Calculated properties

With r²SCAN+rVV10, we obtain for the Ta-Zn compound Ta8Zn (No. 139) a bulk modulus of 196 GPa.

Calculations on ScMg2Ni (I4/mmm) with r²SCAN yield a bulk modulus of 58 GPa.

With r²SCAN, we obtain for nickel antimonate (NiSb2O6) (No. 136) a bulk modulus of 203 GPa.

Calculations on CaHfTeO6 (P312) with r²SCAN yield a bulk modulus of 105 GPa.